DFT results

Q: What does HSE06+BSE give for alpha-cristobalite SiO2 (P41212) (+2% biaxial strain in the (110) plane, other dimensions held)?
A: The lowest direct exciton binding energy is 1.359 eV and the n(589 nm) with excitonic effects is 1.533.
Measurements on unstrained SiO2 (α-cristobalite, P41212) find a refractive index of 1.486. Measurements on unstrained SiO2 (α-quartz, P3121) find an exciton binding energy of 0.6 eV (single crystal, approximate, absorption edge minus first exciton peak).